First-principles data

| compound | space group | case | theory | remark | static εr | experimental value |
|---|---|---|---|---|---|---|
| Ba3In2O6 | I4/mmm | -2% biaxial strain parallel to (110) | DFT (PBEsol) | - | 26.9 | - |
| GeSe2 | Fdd2 | - | DFT (PBEsol) | - | 11.8 | - |
| LiLa2C3O9F | P-6m2 | - | DFT (PBEsol) | - | 22.0 | - |
| Sr2Ag2AsPO8 | Amm2 | [010] axis strained uniaxially by +2% | DFT (PBEsol) | - | 10.3 | - |
| Rb2HOCl | P2_1/m | - | DFT (PBEsol) | - | 7.0 | - |
| SnPtS3Se | C2/m | - | DFT (PBEsol) | doubtful | 13.4 | - |
| LaYCN2O2 | P3m1 | - | DFT (PBEsol) | - | 12.8 | - |
| Cs3F2Cl | P-3m1 | - | r2SCAN meta-GGA | - | 7.5 | - |
| spinel Hf3N4 | - | - | r2SCAN meta-GGA | - | 51.2 | Hf3N4 (amorphous): static permittivity = 30 (film, grown by atomic layer deposition) |
| Mg4ZnS3Se2 | R3m | - | DFT (PBEsol) | - | 7.5 | - |
| Li2ZnBr4 | P-42m | - | PBEsol+U+D3(BJ)-ATM | - | 5.1 | - |
| TlInCd2F4Cl2 | I4mm | at 1 GPa | DFT (PBEsol) | - | 20.2 | - |
| Ca2TiPtO6 | I4/m | - | DFT (PBEsol) | doubtful | 36.9 | - |
| LiCd2GaSe4 | I-4 | - | r2SCAN meta-GGA | - | 9.2 | - |
| GaAl4SbAs4 | Imm2 | at 6 GPa | DFT (PBEsol) | doubtful | 12.0 | - |
| BaZnOSe | P6_3mc | - | r2SCAN meta-GGA | - | 11.4 | - |
| K2AlH5 | P4/mmm | - | DFT (PBEsol) | - | 6.8 | - |
| Li5PS | P4/mmm | +1.6% uniaxial strain along [001] | DFT (PBEsol) | - | 14.6 | - |
| LaYTl2S4 | P2/m | +2.4% biaxial strain in the (001) plane | r2SCAN meta-GGA | - | 25.9 | - |
| Ba3MoO6 | C2/m | - | DFT (PBEsol) | - | 40.8 | - |
| Mg5SSe4 | I4/mmm | -0.75% biaxial strain parallel to (001) | r2SCAN meta-GGA | - | 17.1 | - |
| chalcopyrite AgAlTe2 | - | [110] axis strained uniaxially by +1.6% | DFT (PBEsol) | doubtful | 10.9 | - |
| 6H-SiC | P6_3mc | - | DFT (PBEsol) | - | 10.6 | static permittivity = 10 (6H, 300 K) |
| SrPtTeO6 | P312 | -3% biaxial strain parallel to (0001) | r2SCAN meta-GGA | - | 8.4 | - |
| CdZn2S3 | Cc | - | DFT (PBEsol) | - | 9.4 | - |
| Ga2Si2S3O3 | P1 | - | DFT (PBEsol) | - | 12.0 | - |
| spinel CdIn2O4 | Fd-3m | +1% biaxial strain parallel to (110) | DFT (PBEsol) | doubtful | 11.6 | - |
| Sr2OPo | P4/nmm | - | r2SCAN+D4 | - | 12.8 | - |
| ScNbO4 | F-43m | on the lattice of AlNbO4 | r2SCAN+D3(BJ)-ATM | - | 6.3 | - |
| NaLiTiTeO6 | R3 | - | r2SCAN+D3(BJ)-ATM | - | 12.3 | - |
| monoclinic Ga2S3 | - | at 2 GPa | DFT (PBEsol) | - | 10.7 | Ga2S3 (γ, F-43m) at ambient pressure: static permittivity = 7.5 (298 K, infrared reflectivity) |
| ScSeH | P-6m2 | - | DFT (PBEsol) | doubtful | 21.1 | - |